DFT results

C2MoTa3 [P3m1]; PET-MAD-S 1.6 (machine-learned potential); volume: 13.5 Å³ per atom